LAK on r2SCAN geometries run on amorphous ternary oxide containing indium and gallium in a mole ratio of 3 to 1, O atom (neighbours Ga at 1.91 Å (which has 4 O), In at 2.18 Å (5 O), In at 2.29 Å (6 O), In at 2.36 Å (6 O); 3.76 Å from the defect) at an O vacancy (charge +2; the missing O was bonded to 2 In and 2 Ga; nearest metals In at 2.2 Å, Ga at 2.4 Å, In at 2.5 Å, Ga at 2.6 Å and Ga at 3.4 Å) (remark: such values missed their lab check; a learned potential made the glass; includes a lasting rearrangement of the glass) finished: ¹⁷O quadrupolar coupling constant C_Q = 2.47 MHz, asymmetry ηQ of the quadrupole coupling tensor = 0.73
LAK on r2SCAN geometries run on a-InGaZnO (In:Ga:Zn = 2:2:1), O atom (bonded to 2 In and 1 Ga at 1.82 to 2.13 Å), pristine, quenched model 1 (remark: such values missed their lab check; a learned potential made the glass) finished: ¹⁷O quadrupolar coupling constant C_Q = 4.64 MHz
LAK on r2SCAN geometries run on amorphous ternary oxide containing gallium and zinc in a mole ratio of 2 to 1, O atom (bonded to 3 Ga; 2.83 Å from the defect) at interstitial H (charge -1; as H on metal; nearest metals Ga at 1.6 Å, Zn at 1.8 Å, Ga at 2.9 Å, Ga at 3.2 Å and Zn at 3.2 Å) (remark: such values missed their lab check; a learned potential made the glass; usually not the lowest form at this charge; includes a lasting rearrangement of the glass) finished: ¹⁷O quadrupolar coupling constant C_Q = 5.80 MHz
LAK on r2SCAN geometries run on amorphous ternary oxide containing indium and zinc in a mole ratio of 1 to 1, O atom (bonded to 3 In at 2.03 to 2.11 Å), pristine, quenched model 4 (remark: such values missed their lab check; a learned potential made the glass) finished: ¹⁷O quadrupolar coupling constant C_Q = 4.71 MHz
DFT (r2SCAN) run on amorphous-phase InGaZnO₄, O atom (bonded to 1 In, 1 Ga and 1 Zn; 3.18 Å from the defect) at an O vacancy holding one H (charge +1; as H on metal; the missing O was bonded to 2 Ga and 1 Zn; nearest metals Ga at 1.9 Å, Zn at 2.4 Å, Ga at 2.9 Å, Ga at 3.0 Å and In at 3.5 Å) (remark: such values missed their lab check; a learned potential made the glass) finished: ¹⁷O quadrupolar coupling constant C_Q = 6.23 MHz, asymmetry ηQ of the quadrupole coupling tensor = 0.38
LAK on r2SCAN geometries run on a-InGaZnO (In:Ga:Zn = 3:1:2), O atom (bonded to 3 In and 1 Zn; 3.77 Å from the defect) at interstitial H (charge -1; as H on metal; nearest metals Ga at 1.8 Å, In at 1.8 Å, Zn at 2.9 Å, In at 3.0 Å and In at 3.3 Å) (remark: such values missed their lab check; a learned potential made the glass; usually not the lowest form at this charge) finished: ¹⁷O quadrupolar coupling constant C_Q = -1.18 MHz
DFT (r2SCAN) run on a-InGaZnO (In:Ga:Zn = 1:3:6), O atom (of a hydroxyl; neighbours Ga at 1.89 Å (which has 3 O), Ga at 1.95 Å (4 O); H at 0.988 Å; 0.99 Å from the defect) at an O vacancy holding two H (charge +2; as one H on metal and a hydroxyl; the missing O was bonded to 1 Ga and 3 Zn; nearest metals Ga at 1.7 Å, Zn at 2.0 Å, Zn at 2.1 Å, Zn at 2.4 Å and Ga at 3.3 Å) (remark: such values missed their lab check; a learned potential made the glass; includes a lasting rearrangement of the glass) finished: ¹⁷O quadrupolar coupling constant C_Q = 7.00 MHz, asymmetry ηQ of the quadrupole coupling tensor = 0.42
LAK on r2SCAN geometries run on amorphous In-Ga-Zn oxide (In:Ga:Zn = 5:1:3), O atom (bonded to 3 In and 1 Zn at 1.98 to 2.39 Å), defect-free, quenched sample 2 (remark: such values missed their lab check; a learned potential made the glass) finished: ¹⁷O quadrupolar coupling constant C_Q = 2.83 MHz
DFT (r2SCAN) run on a-InGaZnO (In:Ga:Zn = 1:3:2), O atom (bonded to 2 Ga and 1 Zn; 3.70 Å from the defect) at interstitial H (charge -1; as a hydroxyl; nearest metals Zn at 2.5 Å, In at 2.7 Å, Ga at 2.8 Å, In at 2.8 Å and In at 3.0 Å) (remark: such values missed their lab check; a learned potential made the glass; metals trap two of the electrons, and in HSE06 such forms are almost never as stable as charge +1; includes a lasting rearrangement of the glass) finished: ¹⁷O quadrupolar coupling constant C_Q = 5.32 MHz, asymmetry ηQ of the quadrupole coupling tensor = 0.26
LAK on r2SCAN geometries run on a-InGaZnO (In:Ga:Zn = 1:4:1), O atom (bonded to 2 Ga and 1 Zn; 3.36 Å from the defect) at an O vacancy (charge 0; the missing O was bonded to 1 In and 1 Ga; nearest metals Ga at 1.6 Å, In at 1.7 Å, Ga at 2.8 Å, Zn at 3.0 Å and Ga at 3.7 Å) (remark: such values missed their lab check; a learned potential made the glass) finished: ¹⁷O quadrupolar coupling constant C_Q = 5.65 MHz
HSE06 on r2SCAN geometries run on amorphous ternary oxide containing indium and gallium in a mole ratio of 1 to 1, O atom (bonded to 2 In and 1 Ga; 2.76 Å from the defect) at an O vacancy holding two H (charge +2; as one H on metal and a hydroxyl; the missing O was bonded to 1 In and 2 Ga; nearest metals Ga at 1.8 Å, Ga at 1.9 Å, In at 2.4 Å, Ga at 3.4 Å and In at 3.8 Å) (remark: such values missed their lab check; a learned potential made the glass) finished: ¹⁷O quadrupolar coupling constant C_Q = 3.90 MHz
LAK on r2SCAN geometries run on a-InGaZnO (In:Ga:Zn = 2:1:1), O atom (bonded to 3 In and 1 Zn at 2.04 to 2.11 Å), pristine, quenched model 7 (remark: such values missed their lab check; a learned potential made the glass) finished: ¹⁷O quadrupolar coupling constant C_Q = -2.92 MHz
DFT (r2SCAN) run on amorphous ternary oxide containing gallium and zinc in a mole ratio of 5 to 1, O atom (bonded to 2 Ga and 1 Zn; 3.32 Å from the defect) (the lower in coupling of 2 such) at an O vacancy holding one H (charge -1; as H on metal; the missing O was bonded to 3 Ga; nearest metals Ga at 1.3 Å, Ga at 2.0 Å, Ga at 2.4 Å, Ga at 3.0 Å and Ga at 3.5 Å) (remark: such values missed their lab check; a learned potential made the glass; metals trap two of the electrons, and in HSE06 such forms are almost never as stable as charge +1) finished: ¹⁷O quadrupolar coupling constant C_Q = 4.51 MHz, asymmetry ηQ of the quadrupole coupling tensor = 0.45
HSE06 on r2SCAN geometries run on amorphous In-Ga-Zn oxide (In:Ga:Zn = 1:2:1), O atom (bonded to 2 In and 1 Ga; 3.98 Å from the defect) at an O vacancy holding one H (charge +1; as H on metal; the missing O was bonded to 1 In and 2 Ga; nearest metals Ga at 1.9 Å, In at 2.0 Å, Ga at 2.9 Å, In at 3.1 Å and Zn at 3.3 Å) (remark: such values missed their lab check; a learned potential made the glass; includes a lasting rearrangement of the glass; the sign means little, as η is near 1) finished: ¹⁷O quadrupolar coupling constant C_Q = 5.50 MHz
HSE06 on r2SCAN geometries run on amorphous ternary oxide containing indium and zinc in a mole ratio of 2 to 1, O atom (bonded to 2 In and 2 Zn; 3.95 Å from the defect) at an O vacancy holding one H (charge +1; as H on metal; the missing O was bonded to 2 In and 2 Zn; nearest metals In at 2.1 Å, Zn at 2.2 Å, Zn at 2.6 Å, In at 2.6 Å and Zn at 3.3 Å) (remark: such values missed their lab check; a learned potential made the glass) finished: ¹⁷O quadrupolar coupling constant C_Q = 2.05 MHz
HSE06 on r2SCAN geometries run on a-InGaZnO (In:Ga:Zn = 10:1:1), O atom (bonded to 4 In; 3.69 Å from the defect) at an O vacancy (charge +2; the missing O was bonded to 3 In; nearest metals In at 1.7 Å, In at 2.3 Å, In at 2.4 Å, In at 3.1 Å and In at 3.3 Å) (remark: such values missed their lab check; a learned potential made the glass; includes a lasting rearrangement of the glass; the sign means little, as η is near 1) finished: ¹⁷O quadrupolar coupling constant C_Q = 2.22 MHz
LAK on r2SCAN geometries run on amorphous ternary oxide containing indium and zinc in a mole ratio of 1 to 3, O atom (bonded to 3 In and 1 Zn; 3.89 Å from the defect) at an O vacancy holding one H (charge +1; as H on metal; the missing O was bonded to 2 In and 2 Zn; nearest metals Zn at 1.8 Å, In at 2.2 Å, In at 2.4 Å, Zn at 2.6 Å and Zn at 3.0 Å) (remark: such values missed their lab check; a learned potential made the glass; the sign means little, as η is near 1) finished: ¹⁷O quadrupolar coupling constant C_Q = 1.69 MHz
LAK on r2SCAN geometries run on a-InGaZnO (In:Ga:Zn = 2:1:3), O atom (bonded to 2 In, 1 Ga and 1 Zn; 2.81 Å from the defect) at an O vacancy holding two H (charge 0; as two H on metals; the missing O was bonded to 1 In, 1 Ga and 2 Zn; nearest metals Ga at 1.9 Å, Zn at 2.1 Å, Zn at 2.1 Å, In at 2.4 Å and Zn at 3.3 Å) (remark: such values missed their lab check; a learned potential made the glass) finished: ¹⁷O quadrupolar coupling constant C_Q = 2.91 MHz
DFT (r2SCAN) run on amorphous-phase Ga₂O₃, O atom (bonded to 3 Ga; 3.06 Å from the defect) at interstitial H (charge -1; as a hydroxyl; nearest metals Ga at 2.4 Å, Ga at 2.6 Å, Ga at 2.7 Å, Ga at 2.8 Å and Ga at 2.9 Å) (remark: such values missed their lab check; a learned potential made the glass; metals trap two of the electrons, and in HSE06 such forms are almost never as stable as charge +1; includes a lasting rearrangement of the glass) finished: ¹⁷O quadrupolar coupling constant C_Q = 6.13 MHz, asymmetry ηQ of the quadrupole coupling tensor = 0.39
DFT (r2SCAN) run on amorphous ternary oxide containing gallium and zinc in a mole ratio of 1 to 2, O atom (bonded to 4 Zn; to 1 Ga and 2 Zn without the defect; 3.77 Å from the defect) at an O vacancy holding one H (charge -1; as H on metal; the missing O was bonded to 2 Ga and 2 Zn; nearest metals Ga at 1.8 Å, Zn at 2.6 Å, Zn at 2.8 Å, Zn at 3.3 Å and Zn at 3.4 Å) (remark: such values missed their lab check; a learned potential made the glass; metals trap two of the electrons, and in HSE06 such forms are almost never as stable as charge +1; includes a lasting rearrangement of the glass) finished: ¹⁷O quadrupolar coupling constant C_Q = 2.54 MHz, asymmetry ηQ of the quadrupole coupling tensor = 0.87
LAK on r2SCAN geometries run on a-InGaZnO (In:Ga:Zn = 1:1:2), O atom (bonded to 1 In and 3 Zn; 3.79 Å from the defect) at an O vacancy (charge 0; the missing O was bonded to 1 In and 2 Zn; nearest metals In at 1.8 Å, Zn at 1.8 Å, Zn at 2.2 Å, Zn at 2.8 Å and In at 3.4 Å) (remark: such values missed their lab check; a learned potential made the glass) finished: ¹⁷O quadrupolar coupling constant C_Q = -2.85 MHz
LAK on r2SCAN geometries run on a-InGaZnO (In:Ga:Zn = 3:1:1), O atom (bonded to 3 In and 1 Zn; 3.23 Å from the defect) at an O vacancy (charge +2; the missing O was bonded to 3 In; nearest metals In at 2.1 Å, In at 2.2 Å, In at 2.3 Å, In at 3.2 Å and In at 3.3 Å) (remark: such values missed their lab check; a learned potential made the glass) finished: ¹⁷O quadrupolar coupling constant C_Q = -1.59 MHz
HSE06 on r2SCAN geometries run on a-InGaZnO (In:Ga:Zn = 2:1:2), O atom (bonded to 3 In and 1 Zn; 2.96 Å from the defect) at an O vacancy holding one H (charge +1; as H on metal; the missing O was bonded to 2 In and 2 Zn; nearest metals In at 2.1 Å, In at 2.3 Å, Zn at 2.5 Å, Zn at 3.1 Å and In at 3.7 Å) (remark: such values missed their lab check; a learned potential made the glass) finished: ¹⁷O quadrupolar coupling constant C_Q = -3.47 MHz
HSE06 on r2SCAN geometries run on a-InGaZnO (In:Ga:Zn = 4:2:3), O atom (bonded to 1 In and 2 Ga at 1.88 to 2.18 Å), pristine, quenched model 2 (remark: such values missed their lab check; a learned potential made the glass) finished: ¹⁷O quadrupolar coupling constant C_Q = 5.55 MHz